Calculated properties

Q: What does rev-vdW-DF2 give for the dissociation of adsorbed HCOOH into adsorbed COOH and H on CH2CHCHCH2-precovered Mo(110) (1.8 CH2CHCHCH2 per nm²) (cell cross-section 1.12 nm^2) (remark: the layer has a lower arrangement that the search missed; the barrier may be too high, as the path starts above the reactants' lowest state)?
A: The C-H distance in the transition state (breaking bond) is 1.43 Å, the magnitude of the transition state's imaginary frequency (rigid slab) is 592 cm-1, the net Bader charge on the adsorbate in the transition state is -1.03 e and the zero-point correction to the forward barrier is -0.14 eV.

Task: estimate the rev-vdW-DF2 result for *CH3CH(CH)N → *CH3C(CH)N + *H on the Co/Si-terminated CoSi2(110) facet.
Answer: C-H distance in the transition state (breaking bond) 1.48 Å, magnitude of the transition state's imaginary frequency (rigid slab) 1101 cm-1, net Bader charge on the adsorbate in the transition state -2.23 e and zero-point correction to the forward barrier -0.19 eV